First-principles data

Ga1 In1 Li2 Se4 (I-42m)
functional: HSE06
remark: doubtful: it relaxed to a cell whose proportions differ from the given one's by over 8%
formation energy per atom: -0.89 eV/atom

Cd1 Li1 Pt1 V1 (F-43m)
functional: TM
formation energy per atom: -0.15 eV/atom

As4 B1 In3 (Amm2)
functional: PBEsol
formation energy per atom: 0.07 eV/atom

Ag5 Cr1 (Cmmm)
functional: TM
remark: doubtful: it includes the strain energy of another functional's geometry
formation energy per atom: 0.20 eV/atom

Al5 Cu3 Ni1 Pt1 (P4mm)
functional: MACE-MPA-0 (machine-learned potential)
formation energy per atom: -0.43 eV/atom

Ti3TeSe (Cmcm)
functional: OFR2
remark: doubtful: it includes the strain energy of another functional's geometry
formation energy per atom: -0.79 eV/atom

alpha-cristobalite GeO2 (P41212)
functional: HSE06
formation energy per atom: -1.74 eV/atom
expt.: GeO2 (phase not stated): formation enthalpy = -580 kJ/mol, or -2.004 eV/atom (298 K)

Ca1 H6 Ru1 Sr1 (F-43m)
functional: PBEsol
formation energy per atom: -0.65 eV/atom

Al2 O7 Si2 (Fd-3m)
functional: optB88-vdW
remark: doubtful: it includes the strain energy of another functional's geometry
formation energy per atom: -2.83 eV/atom
expt.: Al2 O7 Si2 (metakaolinite): formation enthalpy = -792.7 kcal/mol (298 K)

Fe1 Ni4 Pd2 Pt1 (Pmmm)
functional: BLYP
remark: doubtful: it includes the strain energy of another functional's geometry
formation energy per atom: 0.00 eV/atom

La1 O3 Sc1 (Imma)
functional: LDA
remark: doubtful: it includes the strain energy of another functional's geometry
formation energy per atom: -3.89 eV/atom

Fe1 Ir3 Nb4 (I4/mmm)
functional: HSE06
formation energy per atom: -0.28 eV/atom

Cr1 Fe5 Ni1 (R3m)
functional: SevenNet-l3i5 (machine-learned potential)
formation energy per atom: -0.01 eV/atom

Al4 As1 Ga1 Sb4 (Cm)
functional: r2SCAN
formation energy per atom: -0.31 eV/atom

Li1 Mo1 O1 P1 (Pmma)
functional: r2SCAN
formation energy per atom: -1.20 eV/atom

Ge5 Se3 Sn2 Te4 (Cm)
functional: vdW-DF-cx
remark: doubtful: it includes the strain energy of another functional's geometry
formation energy per atom: -0.21 eV/atom

Cd1 U1 (P4/mmm)
functional: r2SCAN
formation energy per atom: 0.14 eV/atom

As4 Y3 Zr1 (Cmmm)
functional: rev-vdW-DF2
formation energy per atom: -1.51 eV/atom

Ca2 O4 Sn1 (Fddd)
functional: PBEsol
formation energy per atom: -2.42 eV/atom

P2 Pb1 Pd7 (I4/mmm)
functional: PET-OMat-S (machine-learned potential)
formation energy per atom: -0.44 eV/atom

Co1 Fe3 Si4 (R3)
functional: MACE-MPA-0 (machine-learned potential)
formation energy per atom: -0.55 eV/atom

InAl2NSb2 (Cm)
functional: LAK
remark: doubtful: it includes the strain energy of another functional's geometry
formation energy per atom: -0.26 eV/atom

TiWCo4Ag2 (P-4m2)
functional: HSE06
formation energy per atom: 0.72 eV/atom

VMoP2 (P-6m2)
functional: PBEsol
formation energy per atom: -0.83 eV/atom